DFT (r2SCAN) predicts that Ta on Si's site in 3C-SiC [F-43m] (charge +1) has an onsite force constant Φii of the tantalum atom along any direction of 34.2 eV/Å².
RPBE//rev-vdW-DF2 gives the reaction 6 AlH3(N(CH3)3)(g) + 4 Ti(CH3)Cl3(g) → TiAl2(s) + 3 TiCl4(g) + 4 AlH2(CH3)(g) + 6 N(CH3)3(g) + 5 H2(g) (remark: this method missed its lab check, putting depositions too far uphill) a ΔEel for the reaction of 0.97 eV, a reaction free energy at 200 °C with each gas at 1 bar of -4.50 eV, a reaction free energy at 300 °C with each gas at 1 bar of -5.54 eV and a reaction free energy at 400 °C with each gas at 1 bar of -6.57 eV.